Computed values

Crystal	Space group	Functional	Result
Ti$_{4}$Hf$_{2}$Ge$_{3}$N$_{3}$	C2/c, monoclinic	DFT-r2SCAN	mean Bader charge (Hf) 1.72 e; mean Bader charge (Ti) 1.46 e; mean Bader charge (Ge) -1.15 e; mean Bader charge (N) -1.94 e
UGaBr$_{5}$	C2/c, monoclinic	r²SCAN+U	volume 38.7 Å³/atom
CdRaGe	P6$_{3}$/mmc, hexagonal	DFT-r2SCAN	energy of formation -0.48 eV/atom
Sn$_{2}$In$_{3}$AgS$_{8}$	R3m, rhombohedral	DFT-r2SCAN	reflectance (450 nm) 28 %; reflectance (550 nm) 25 %; reflectance (633 nm) 26 %; reflectance (650 nm) 26 %